palladium bismuth phosphide (Pd<sub>8</sub>Bi<sub>2</sub>P) [No. 71] / r²SCAN / colour CIELAB (L*) 79 / colour CIELAB (a*) -1 / colour CIELAB (b*) 8 / colour CIELAB (C*) 8